First-principles data

[HSE06] monoclinic Ga2SbTe2Se2 (Cm) (remark: doubtful: the cell and its end members may not have kept one structure): enthalpy of mixing ΔH_mix from the I4/m end members Ga2SbSe4 and Ga2SbTe4 = 8.164 meV/atom